DFT results

crystal & system & method & remark & log10 of the rate constant of the reaction from the adsorbed state in s⁻¹ (250 °C) \\
\hline
clean W(110) surface & reaction [C4H9N]H* + Hf(NMe2)4 → [C4H9N]Hf(NMe2)3* + HNMe2 (Hf(NMe2)4 = tetrakis(dimethylamido)hafnium) at a full inhibitor layer of butylamine (bound by BuNH2 → C4H10N* + ½ H2; 6.1 per nm²), less one molecule per cell,, supercell area 1.48 nm², p_gas = 10 Pa & transition-state theory on rev-vdW-DF2//r²SCAN+rVV10 & not checked against measurements; from a constrained structure, not a true saddle; with estimated vibrations & -61.4 \\
NH2/NH-terminated amorphous Si3N4 (4.3 NH2/nm², 4.3 NH/nm²) & reaction Mo(CO)6 → MoC6O6(NH2)* (in which the surface's Si-N bond parts, with what it took from the surface in brackets) at a full inhibitor layer of hexafluoroacetylacetone (enol) (bound by Hhfac + NH2* → C5HO2F6* + NH3; 1.7 per nm²), less one molecule per cell,, supercell area 1.16 nm², p_gas = 10 Pa & transition-state theory on rev-vdW-DF2//r²SCAN+rVV10 & not checked against measurements; its edge-sharing tetrahedra may be unusually reactive; one patch of a glass that a learned potential made; the slab has a lower form; with estimated vibrations & -2.4 \\
Si-H-terminated α-cristobalite SiO2(101) (4.9 groups/nm²) & reaction Si-H* + Ru(tmm)(CO)3 → Si-Ru(CO)3(tmm·H)* (Ru(tmm)(CO)3 = tricarbonyl(trimethylenemethane)ruthenium), supercell area 1.63 nm², p_gas = 10 Pa & transition-state theory on rev-vdW-DF2//r²SCAN+rVV10 & this method missed its lab check on sticking probabilities; with estimated vibrations & -10.1 \\
clean Mo(110) surface & reaction Hf(NMe2)4 → Hf(NMe2)3* + NMe2* (Hf(NMe2)4 = tetrakis(dimethylamido)hafnium) at a full inhibitor layer of butylphosphonic acid (bound by BuPO3H2 → PC4H10O3* + ½ H2; 5.9 per nm²), supercell area 1.54 nm², p_gas = 10 Pa & transition-state theory on rev-vdW-DF2//r²SCAN+rVV10 & not checked against measurements; a structure isn't fully relaxed; a surface atom is drawn up, over an unknown barrier; an inhibitor lifts off the surface, over an unknown barrier; from a constrained structure, not a true saddle; includes a rearrangement of the surface; its electronic state is in doubt; the inhibitors move aside, over an unknown barrier; the top may be a constrained point on the way into the layer; with estimated vibrations & -50.9 \\
bare Cu(111) & reaction RuO4 → RuO3* + O* at a full inhibitor layer of 1,2,4-triazole (bound by triazole → C2H2N3* + ½ H2; 5.4 per nm²), 1.48 nm² cell, gas at 10 Pa & transition-state theory on rev-vdW-DF2//r²SCAN+rVV10 & not checked against measurements; from a constrained structure, not a true saddle; the inhibitors move aside, over an unknown barrier; the rate leaves out the wait in a deeper state, so may be far too fast; the top may be a constrained point on the way into the layer; with estimated vibrations & 7.4 \\
a-Al2O3 with a surface OH coverage of 7.2 per nm² & reaction Mo(CO)6 → Mo(CO)5* + CO at a full inhibitor layer of benzotriazole (bound by benzotriazole + OH* → C6H4N3* + H2O; 3.6 per nm²), less one molecule per cell,, supercell area 1.11 nm², p_gas = 10 Pa & transition-state theory on optB88-vdW//r²SCAN+rVV10 & not checked against measurements; one patch of a glass that a learned potential made; the slab has a lower form; with estimated vibrations & -1.5 \\
a-HfO2 with a surface OH coverage of 6.7 per nm² & reaction O-H* + Hf(MeCp)2Me(OMe) → O-Hf(MeCp)2Me* + MeOH (Hf(MeCp)2Me(OMe) = methoxo(methyl)bis(methylcyclopentadienyl)hafnium) at a full inhibitor layer of trimethoxy(propyl)silane (bound by Si(nPr)(OMe)3 + H* → SiC5H13O2* + CH4O; 2.5 per nm²), supercell area 1.19 nm², p_gas = 10 Pa & transition-state theory on HSE06-D3(BJ)//r²SCAN+rVV10 & not checked against measurements; a structure isn't fully relaxed; from a constrained structure, not a true saddle; one patch of a glass that a learned potential made; with estimated vibrations & -34.3 \\
clean Ru(0001) surface & reaction [C5H14NSi]* + Hf(OiPr)4 → OiPr* + [C5H14NSi]Hf(OiPr)3* (Hf(OiPr)4 = tetraisopropoxohafnium) at a full inhibitor layer of (dimethylamino)trimethylsilane (bound by SiMe3(NMe2) → SiC5H14N* + ½ H2; 1.9 per nm²), supercell area 1.57 nm², p_gas = 10 Pa & transition-state theory on optB88-vdW//r²SCAN+rVV10 & not checked against measurements; an unconfirmed saddle; with estimated vibrations & -5.3 \\